At the optB88-vdW//rev-vdW-DF2 level, the reaction Ru(acac)2(CO)2* → Ru(acac)2(CO)* + CO* on Ru(0001) precovered with 1.9 acac per nm² (1.59 nm² cell, acac: acetylacetonate) (remark: the same calculation in rev-vdW-DF2 missed its lab check on clean surfaces' barriers; the saddle has no imaginary mode on a rigid slab) shows an activation energy from the adsorbed reactant of 0.52 eV.